Calculated properties

Within DFT (r2SCAN), InNaSi2O6 clinopyroxene (at a temperature of 600 K) is found to have a cubic forces at classical thermal displacements percent of harmonic of 20, a four phonon percent of heat carrying phonons scattering of 25 and a tunnelling percent of conductivity of 28.
tetragonal ordered Mg0.9375Zn0.0625O (P4/mmm) (at a temperature of 300 K) was studied in DFT (r2SCAN), where its cubic forces at classical thermal displacements percent of harmonic equals 12 and its four phonon percent of heat carrying phonons scattering equals 6.